Simulation summary

Calculations on CHCC(C)CHCHC on Ir(211) with rev-vdW-DF2 yield a d(C_ads–Ir_surf), shortest of 2.01 Å and a longest C–C bond in the adsorbed species of 1.45 Å.